According to PET-OMAD-S+D3(BJ) (machine-learned potential), delta-GaSe has a heat of formation of -0.52 eV atom⁻¹. In the lab, GaSe (phase not stated) shows a formation enthalpy of -161.2 kJ/mol.
At the rev-vdW-DF2 level, a sheet of Sn2Ge2S3Te in Pm (2 layers) shows a cleavage energy of 0.52 J/m².
According to MACE-MPA-0 (machine-learned potential), neutral O_i in cubic InN (32-atom cell, In-rich) has a formation energy of 0.50 eV.
According to r2SCAN meta-GGA, In2Ga3AlSb6 in P3m1 has an a of 4.424 Å and a c of 21.96 Å.
At the DFT (PBEsol) level, the (110) surface plane of tetragonal Mn2CoNi in P4/mmm (6.1 Å film) shows a DOS near E_F (about ±0.2 eV) of 1.163 states/eV per atom, a spin polarization ratio near the Fermi energy of 26.80 % and a largest atomic spin magnetic moment of 3.449 μB.
At the DFT (PBEsol) level, a 2D sheet of SnGeSe4 shows a VBM depth below vacuum of 5.73 eV.
At the PET-OMat-S+D3(BJ) (machine-learned potential) level, orthorhombic SrCaH4 in Pmn2_1 shows an atomic volume of 12.8 Å³/atom.
At the PET-OMat-S (machine-learned potential) level, trigonal CaV2As2 in P-3m1 shows a B_0 of 77 GPa.
At the SevenNet-0 (machine-learned potential) level, neutral Se_i in monoclinic ZrSe3 in P2_1/m (32-atom cell, Zr-rich) (remark: doubtful: it includes the strain energy of another functional's geometry) shows a formation energy of 2.83 eV.
At the r2SCAN+rVV10 level, neutral v_Hg in tetragonal HgZnSiSe4 in I-4 (35-atom cell, from the pure elements) (remark: doubtful: it includes the strain energy of another functional's geometry) shows a formation energy of 2.71 eV.
At the DFT (PBE) level, the (100) surface plane of tetragonal HfNi2Si2 in I4/mmm (7.5 Å film) shows a surface energy γ of 2.23 J/m².
At the HSE06+D3(BJ) level, the (010) surface plane of orthorhombic In2GaP2As in Imm2 (8.3 Å film) shows an electron affinity of 3.76 eV.
At the PBE+D3(BJ) level, a sheet of Sc2SeTe2 in R3m (2 layers) shows a computed E_g^dir of 0.951 eV.
According to PBEsol+D3(BJ), neutral v_Ga in rhombohedral InGaAl2O6 in R3 (40-atom cell) has a cell spin magnetic moment of 3 μB and a largest atomic spin magnetic moment of 0.406 μB.
At the HSE06@PBE level, a neutral C interstitial in Zn3CS in R32 (30-atom cell) shows a computed widest DOS gap near the Fermi level E_F of 1.214 eV and a computed energy of the lowest unoccupied state relative to the highest occupied state of 1.214 eV.
According to DFT (PBE), monoclinic Cd2ZnSe2Te in Cm has a computed widest DOS gap near the Fermi level E_F of 0.648 eV and a computed energy of the lowest unoccupied state relative to the highest occupied state of 0.648 eV.
At the DFT-LDA level, the (100) surface plane of orthorhombic GeSi3 in Fmm2 (11.7 Å film, hydrogen-capped) shows a surface energy referenced to the bulk and molecular H2 of 0.065 J/m².
According to DFT (PBE), neutral Hf_W in tetragonal HfWO4 in P4/mmm (24-atom cell, from the pure elements) (remark: doubtful: it includes the strain energy of another functional's geometry) has a formation energy of -6.06 eV.
According to r2SCAN meta-GGA, the (11-20) surface plane of trigonal GaAlNP in P3m1 (7.0 Å film) has an electron affinity of 3.89 eV.
At the r2SCAN+rVV10 level, neutral v_Pt in trigonal HfPt2Se6 in P-3m1 (36-atom cell) shows a DOS near E_F (about ±0.4 eV) of 0.205 states/eV per atom.
According to HSE06 hybrid DFT, the (001) surface plane of rocksalt PbTe in Fm-3m (9.7 Å film) has an electron affinity of 3.55 eV. As measured, PbTe (cubic, Fm-3m) has an electron affinity of 4.6 eV (298 K).
According to DFT (PBE), a neutral Ag-on-Ti antisite in Ti6AgAu in Fm-3m (32-atom cell) has an average outward displacement of the defect's nearest neighbors of -0.003 Å and a maximum atomic displacement in the host lattice of 0.010 Å.
According to DFT-LDA, Sb_Sn in CdI2-type SnSe2 (1 in 9) has a computed energy of the lowest unoccupied state relative to the highest occupied state of 0.000 eV.
At the DFT (PBEsol) level, a neutral Si vacancy (site 2 of 2) in VSiC2 in P3m1 (32-atom cell) (remark: doubtful: the average over energy may be far from the value at the Fermi level itself, and can even change the other way) shows a DOS near E_F (about ±0.4 eV) of 0.465 states/eV per atom.